When the carbon–hydrogen complex (C_Al–H_i) in sapphire (Al2O3) (in the q = 0 charge state) is calculated with DFT (r2SCAN) (remark: such values missed their lab check, which had only other elements), the initial-state Al 2p binding-energy shift from the perfect crystal (one atom 2.7 Å from the defect's centre) is -0.64 eV, the initial-state Al 2p binding-energy shift from the perfect crystal (mean over 3 atoms 2.8 Å from the defect's centre) is -0.01 eV, the initial-state Al 2p binding-energy shift from the perfect crystal (one atom 3.2 Å from the defect's centre) is 0.26 eV and the initial-state Al 2p binding-energy shift from the perfect crystal (one atom 3.6 Å from the defect's centre) is -0.45 eV.